DFT results

## Cs3Au2Cl [Immm]
DFT (LDA) results
remark: without LO-TO splitting
highest zone-center phonon frequency: 139 cm-1

## intermetallic AlW4 [No. 87]
DFT-r2SCAN results
remark: without LO-TO splitting
highest zone-center phonon frequency: 317 cm-1

## intermetallic Nb5Pd [No. 65], (010) in-plane biaxial strain of -1%
optPBE-vdW results
density of states within about 0.2 eV of the Fermi level: 0.912 states/eV per atom
energy relative to the unstrained cell: 3.216 meV/atom
mean in-plane stress, positive in tension: -2.527 GPa

## intermetallic Mn3RuSn8 [No. 89]
DFT-PBEsol results
density of states within about 0.4 eV of the Fermi level: 0.555 states/eV per atom
spin polarisation near the Fermi level: -24.37 %
shear modulus (Hill average): 66.85 GPa
Young's modulus (Hill average): 163.4 GPa
highest zone-centre vibration of the computed cell: 230.2 cm⁻¹
largest spin moment on one atom: 3.057 μB